First-principles data

With MS2, we obtain for the Hf-Zr-Rh compound Hf₄ZrRh [No. 123] a N(E) within ~0.2 eV of EF of 1.010 states/eV per atom.
With MS1, we obtain for the Co-Pt-Au-Cu compound Co₂Pt₄AuCu [No. 99] a N(E) within ~0.2 eV of EF of 0.625 states/eV per atom, a spin polarization P close to the Fermi level of -25.43 % and a largest local spin magnetic moment μ_spin of 2.145 μB.
With r2SCAN-L, we obtain for Au₃TaTe₄ (gold tantalum telluride) [No. 111] ((001)-plane biaxial strain: +2%, cell clamped out of plane) a N(E) within ~0.2 eV of EF of 0.092 states/eV per atom.
Calculations on Ti₃TaAl₂C₂ (titanium tantalum aluminum carbide) [No. 156] with r²SCAN yield a N(E) within ~0.2 eV of EF of 0.344 states/eV per atom.
Calculations on Ni4AuIn [C2/m] (at 5 GPa) with vdW-DF-C09 yield a N(E) within ~0.2 eV of EF of 1.207 states/eV per atom.
With LDA, we obtain for orthorhombic WB (uniaxially strained by +0.8% along [010]) a N(E) within ~0.2 eV of EF of 0.414 states/eV per atom and a mean Fermi velocity ⟨vF⟩ of 6.456 10⁵ m/s.
With WC, we obtain for the Sr-Ag-Tl compound Sr₂AgTl [No. 11] (remark: doubtful: it relaxed to a cell whose proportions differ from the given one's by over 8%) a N(E) within ~0.2 eV of EF of 0.878 states/eV per atom.
With GGA-PBEsol, we obtain for the Mn-Co compound Mn₃Co [No. 71] a N(E) within ~0.2 eV of EF of 1.632 states/eV per atom, a mean Fermi velocity ⟨vF⟩ of 1.946 10⁵ m/s, a spin polarization P close to the Fermi level of 39.95 % and a largest local spin magnetic moment μ_spin of 1.475 μB.
With HSE, we obtain for WAs (tungsten arsenide) [No. 109] a N(E) within ~0.2 eV of EF of 0.460 states/eV per atom and a mean Fermi velocity ⟨vF⟩ of 5.180 10⁵ m/s.
With SOGGA, we obtain for Ca6AlSnO2 [Fm-3m] (+1.5% biaxial strain in the (001) plane) a N(E) within ~0.2 eV of EF of 0.553 states/eV per atom, a total energy per atom referenced to zero strain of 1.940 meV per atom and a mean in-plane stress σ∥ (positive = tensile) of 1.021 GPa.
Calculations on YbIn [Pm-3m] with rVV10 yield a N(E) within ~0.2 eV of EF of 2.123 states/eV per atom and a mean Fermi velocity ⟨vF⟩ of 1.946 10⁵ m/s.
With rev-vdW-DF2, we obtain for Nb₃S₅Se [No. 156] (constrained to the Re₃S₅Se lattice) (remark: doubtful: it relaxed to a cell whose proportions differ from the given one's by over 8%) a N(E) within ~0.2 eV of EF of 0.894 states/eV per atom.
With HSE, we obtain for BaPtIrGe₂ (barium platinum iridium germanide) [No. 119] a N(E) within ~0.2 eV of EF of 0.306 states/eV per atom.
Calculations on CoCu2 [P-3m1] with LAK yield a N(E) within ~0.2 eV of EF of 0.486 states/eV per atom, a mean Fermi velocity ⟨vF⟩ of 5.524 10⁵ m/s, a spin polarization P close to the Fermi level of -43.50 % and a largest local spin magnetic moment μ_spin of 2.041 μB.
With SCAN, we obtain for Pb₃SiSe [No. 74] a N(E) within ~0.2 eV of EF of 0.340 states/eV per atom.
Calculations on Pd3Sn [Fm-3m] with TM yield a N(E) within ~0.2 eV of EF of 0.420 states/eV per atom and a mean Fermi velocity ⟨vF⟩ of 8.347 10⁵ m/s.